{"formula": "α-cristobalite SiO2(101) with 4.9 single silanols per nm²", "case": "reaction O-GaEt2* + N2H4 → O-GaEt(NHNH2)* + C2H6 (co-reactant's ligand exchange; following O-H* + GaEt3 → O-GaEt2* + C2H6; the grafted Ga is bonded to one O and one OH of the surface), 1.63 nm² cell", "xc": "RPBE//r2SCAN+rVV10", "remark": "not checked against measurements; includes a rearrangement of the surface", "binding energy of the reactant to the surface (negative if bound) [eV]": -0.70}
{"formula": "Ge(111):H (1 H per top Ge)", "case": "etch step (*Ge)GeHF2 + H2O(g) → *GeH + GeHF2(OH)(g) (H2O breaking the last Ge-Ge back bond), 1.25 nm² cell", "xc": "RPBE//r2SCAN+rVV10", "remark": "not checked against measurements", "adsorption energy ΔE_ads of the unreacted species (more negative = more strongly bound) [eV]": 0.10, "relative energy of the separated products (separated reactants = 0) [eV]": 0.11, "energy of reaction from infinitely separated reactants to surface-bound products prior to desorption [eV]": 0.31, "desorption energy of the gas-phase product [eV]": -0.20}
{"formula": "Si(100)-(2×1), with one H on each dimer atom", "case": "reaction Si-H* + Al(OMe)3 → Si-Al(OMe)2* + MeOH (ligand exchange on a hydrogen-ended surface), 1.18 nm² cell", "xc": "HSE06-D3(BJ)//r2SCAN+rVV10", "remark": "not checked against measurements", "binding energy of the reactant to the surface (negative if bound) [eV]": -0.69, "ΔE from infinitely separated reactants to infinitely separated products [eV]": 0.38, "net energy change for adsorption plus surface reaction, starting from separated reactants and excluding product desorption [eV]": -0.79, "gaseous product desorption energy [eV]": 1.17}